Measurements on B2O3 (amorphous) find a thermal conductivity of 0.58 W/(m K) (300 K).
Task: estimate the Boltzmann equation in PET-MAD, on a structure that the potential relaxed and DFT didn't result for B2O3 (P3121) (temperature: 300).
Answer: average κ$_L$ at room temperature (MLIP, BTE) 8.16 W/m·K, largest principal value of the lattice thermal conductivity tensor at room temperature (machine learning interatomic potential, phonon BTE) 9.74 W/m·K, lowest directional lattice thermal conductivity at room temperature from the Boltzmann transport equation with a machine-learning interatomic potential 5.00 W/m·K, max-to-min anisotropy ratio of the phonon thermal conductivity at room temperature from BTE calculations with a machine-learned force field 1.95, mean lattice contribution to the thermal conductivity at room temperature with all elements monoisotopic (Boltzmann equation, machine-learnt potential) 8.52 W/m·K and average fractional linewidth Γ/ω at room temperature from the phonon BTE with an ML potential 1.24 %

Task: estimate the hybrid DFT (HSE06) result for Cs$_2$RbTa$_3$O$_6$(BO$_3$)$_2$ (Amm2, No. 38).
Answer: calculated energy band gap 4.19 eV

Q: What does DFT (r2SCAN) give for KCuMgSiS$_4$ (Pc, No. 7)?
A: The static dielectric constant ε$_0$ is 7.6.

Task: estimate the DFT (r2SCAN) result for NH$_4$WO$_3$ (P$\bar{4}$m2, No. 115).
Answer: atomic volume 6.9 A^3/atom

Q: What does hybrid DFT (HSE06) give for BeCo2S4 (Fd-3m)?
A: The calculated energy band gap is 1.43 eV.

Q: What does hybrid DFT (HSE06) give for KMo2O4 (P-1)?
A: The E$_f$ is -1.91 eV per atom.

Task: estimate the DFT (r2SCAN) result for V$_3$P$_2$S (P6$_3$/mmc, No. 194).
Answer: E$_f$ -0.99 eV per atom

Task: estimate the DFT (r2SCAN) result for the (001) surface plane of Zn$_2$I$_3$Br$_3$ (C2, No. 5).
Answer: surface energy γ 0.14 J/m²

Task: estimate the r²SCAN+U result for Ti2O2Te (C2).
Answer: net magnetic moment μ 0.41 μB per atom

Q: What does DFT (r2SCAN) give for gallium(II) sulfide (GaS) (P$\bar{3}$m1, No. 164)?
A: The net magnetic moment μ is 0.00 μB per atom.

In the lab, Ga2O3 (C2/m) shows a cohesive energy of 4.94 eV per atom (heats of formation). In the lab, Ga2O3 (α, R-3c) shows a density of 6480 kg/m³.
Task: estimate the DFT (r2SCAN) result for Ga2O3 (Ia-3).
Answer: density ρ 6.27 g/cm^3, decomposition energy ΔE$_d$ (compound minus competing phases) 34 meV per atom and cohesive energy per atom 4.89 eV per atom

Task: estimate the phonons alone in r²SCAN, at 300 K result for Y$_5$SiS$_4$ (I4/m, No. 87) (spin-orbit: if heavy).
Answer: intrinsic (phonon-limited) resistivity ρ$_e$-ph at room temperature (r²SCAN plus SOC correction, if any) 20.01 μΩ-cm and r2SCAN electron mean free path at room temperature, including any spin-orbit correction 8.1 nm